crystal	symmetry	case	method	result	measured
CaPd$_4$As$_2$	#136	-	r2SCAN meta-GGA	lowest principal value of ρ$_e$-ph at 300 K from r2SCAN with any correction for spin-orbit interaction 32.69 micro-ohm cm	-
Sr(N$_3$)F	#187	-	PBE0	theoretical band gap E$_g$ 6.07 eV	-
body-centered orthorhombic beryllium dihydride	-	(110)-oriented surface	r2SCAN meta-GGA	γ$_{surf}$ 0.19 J m-2	-
manganese aluminum germanide (MnAlGe)	#44	-	r2SCAN meta-GGA	magnetization M 0.00 μB per atom	MnAlGe (Cu2Sb type, P4/nmm): saturation moment per atom = 0.567 μB (spontaneous moment)
La$_3$Ga$_2$AlCr$_2$O$_{12}$	#1	-	r2SCAN meta-GGA	highest magnetic moment on any atom 2.35 μB; volume magnetization μ$_{0M}$ 0.00 T; min(E$_{non}$-FM) − E$_{FM}$ -1 meV per magnetic atom	-
MnGe$_3$O$_8$	#65	temperature: 300	HSE06 hybrid DFT	relative weight of the four-phonon channel in the scattering of phonons that carry heat, from HSE06-based Boltzmann transport at 300 K 2.4 %; κ-weighted median phonon MFP (HSE06, BTE, 300 K) 77.9 nm	-
Ge$_4$Te$_5$	#164	spin-orbit: if heavy	Eliashberg theory (on r2SCAN's linear response, with PBEsol's spin-orbit correction)	clean-limit coherence length (r2SCAN, with any SOC correction) 69 nm; r2SCAN pairing gap variation over the Fermi surface, with spin-orbit correction if any 32 %; λ⟨ω²⟩ (r2SCAN, with any SOC correction) 85 meV²	-
Mg$_2$RhAg	#225	wavelength: 633, thickness: 10	DFT (PBEsol)	volume-normalized absorption cross-section of a small spherical particle in water, averaged over λ = 400–700 nm 23.7 μm² per μm³; volume-normalized absorption cross-section of a small spherical particle in water, averaged over λ = 700–1350 nm 5.1 μm² per μm³; average interband ε$_2$ from 800 to 2500 nm 20.2	-
Cs$_2$Pd$_3$SnSe$_6$	#166	temperature: 300, bands: hse06, carriers: holes, doping: 19	strained cells' stresses (r2SCAN+rVV10)	longitudinal modulus used as AMSET input 48 GPa	-
LuAu2ScSe4	P21/c	-	r2SCANh	theoretical minimum direct band gap 2.32 eV; density 7.84 g/cm³	-
LiGaAl$_2$O$_5$	#46	-	r2SCAN meta-GGA	static dielectric constant κ 11.7	-
PtS2	R-3m	start: r²SCAN	G0W0 from r2SCAN	minimum direct G0W0 band gap (r2SCAN starting point) 1.85 eV; minimum direct gap minus fundamental gap from G0W0 on top of r2SCAN 0.36 eV	-
Tl$_2$ZrSe$_3$	#11	(001)-oriented surface	r2SCAN meta-GGA	valence band maximum below the vacuum level 4.28 eV	-
Nb$_5$C$_4$O$_2$	#164	-	r2SCAN meta-GGA	volume per atom 11.6 Å^3/atom	-
BaBi$_3$O$_4$SeCl	#129	-	r2SCAN meta-GGA	enthalpy of formation -1.63 eV per atom	-
Pb$_4$La$_4$Ti$_7$O$_{24}$	#143	-	r2SCANh	high-frequency relative permittivity 5.96; frequency of the lowest-lying optic mode at the zone centre -88 cm-1; highest phonon frequency at Γ with the non-analytical term correction 805 cm-1	-